Task: estimate the rVV10 result for Hf<sub>2</sub>PtSe<sub>3</sub>STe<sub>2</sub> [#8] (remark: without LO-TO splitting).
Answer: maximum zone-center phonon frequency (no LO-TO splitting) 340 cm-1

Task: estimate the vdW-DF-cx result for K<sub>3</sub>BiF<sub>6</sub> [#146].
Answer: formation energy from the elements -2.93 eV/atom

Task: estimate the DFT-PBEsol result for ordered Ga<sub>0.8</sub>Al<sub>0.2</sub>P [#44].
Answer: bulk elastic modulus 85 GPa

Q: What does mBEEF give for Sr<sub>2</sub>ZnGe<sub>3</sub> [#8]?
A: The density of states within about 0.2 eV of the Fermi energy is 0.169 states/eV per atom.

Task: estimate the DFT-r2SCAN result for B3 beryllium selenide (under biaxial strain of -0.5% in the (001) plane).
Answer: volume per atom 17.1 Å^3/atom

Q: What does RPA@r²SCAN give for TlAlS2 [I-4m2]?
A: The formation energy from the elements is -1.12 eV/atom.

Q: What does r²SCAN+rVV10+SOC give for ZrHf<sub>2</sub>Se<sub>4</sub>Te<sub>2</sub> [#156]?
A: The formation energy from the elements is -1.36 eV/atom.

Task: estimate the SCAN result for MoVC<sub>2</sub> [#194].
Answer: density of states within about 0.2 eV of the Fermi energy 0.715 states/eV per atom

Task: estimate the PET-MAD-S 1.6 (machine-learned potential) result for Ag<sub>3</sub>Cu [#139] (remark: without LO-TO splitting).
Answer: maximum zone-center phonon frequency (no LO-TO splitting) 179 cm-1

Task: estimate the PET-MAD-S 1.6 (machine-learned potential) result for ordered MgTe<sub>0.75</sub>S<sub>0.25</sub> [#8].
Answer: bulk elastic modulus 39 GPa

Q: What does DFT-PBEsol give for Hf<sub>2</sub>Mo<sub>2</sub>C<sub>3</sub>N [#47]?
A: The Debye temperature from elastic constants is 564.7 K.

Task: estimate the DFT (LDA) result for LaYTa<sub>2</sub>O<sub>8</sub> [#3] ((001) biaxial strain, ε<sub>∥</sub> = +2.4%, ε<sub>⊥</sub> = 0).
Answer: computed bandgap 3.90 eV

Q: What does DFT-r2SCAN give for KNa<sub>2</sub>POS<sub>3</sub> [#8] (under 1 GPa pressure)?
A: The lattice parameter a is 7.640 Å, the lattice parameter b is 9.520 Å, the unit cell dimension c is 5.691 Å, the D<sub>calc</sub> is 2.241 g/cm³, the average nearest-neighbor distance is 2.095 Å and the minimum distance from P to its nearest neighbors is 1.531 Å.

Q: What does DFT-PBEsol give for BaSnF6 [Fm-3m] (+1.6% biaxial strain in the (001) plane, other dimensions held)?
A: The strain energy per atom is 4.156 meV atom⁻¹ and the average in-plane normal stress (+ tensile, − compressive) is 1.672 GPa.

Q: What does DFT-PBEsol give for Ca<sub>3</sub>Cd<sub>2</sub>P<sub>4</sub> [#12]?
A: The G<sub>H</sub> is 33.26 GPa, the Young's modulus E in the Hill approximation is 83.70 GPa, the Hill-averaged Poisson ratio is 0.258, the longitudinal wave velocity of the polycrystalline aggregate is 5.035 km s⁻¹, the polycrystalline transverse sound velocity is 2.875 km s⁻¹ and the Debye temperature from elastic constants is 342.1 K.

Task: estimate the DFT (LDA) result for SnPbS4 [I422].
Answer: density of states within about 0.4 eV of the Fermi energy 0.065 states/eV per atom

Task: estimate the DFT-r2SCAN result for ScAgGa [P-6m2] (+0.75% uniaxial strain along [1-100]).
Answer: avg. transverse strain ε<sub>T</sub> -0.221 %

Task: estimate the MACE-MPA-0 (machine-learned potential) result for magnesium tantalate (MgTa<sub>2</sub>O<sub>6</sub>) [#12].
Answer: softest optical mode frequency at q = 0 (negative if unstable) -96.45 cm-1

Task: estimate the DFT-HSE06 result for CdPbAs2 [P-4m2].
Answer: computed bandgap 0.00 eV

Q: What does DFT (LDA) give for NaAlS<sub>2</sub> [#5]?
A: The computed minimum vertical band gap is 3.252 eV.

Q: What does DFT (LDA) give for Sc<sub>3</sub>As<sub>2</sub>S [#164]?
A: The softest optical mode frequency at q = 0 (negative if unstable) is 129.7 cm-1.

Q: What does PET-OMAD-S (machine-learned potential) give for ordered Zr<sub>3</sub>ZnAl<sub>0.5</sub>In<sub>1.5</sub> [#107]?
A: The bulk elastic modulus is 101 GPa.

Q: What does SevenNet-0 (machine-learned potential) give for NbZr<sub>2</sub>TiN<sub>2</sub> [#38]?
A: The softest optical mode frequency at q = 0 (negative if unstable) is -39.00 cm-1.

Q: What does DFT-r2SCAN give for MgInGa<sub>4</sub>S<sub>8</sub> [#216] (under uniaxial strain of -1% in the [111] direction) (remark: without LO-TO splitting)?
A: The maximum zone-center phonon frequency (no LO-TO splitting) is 383 cm-1.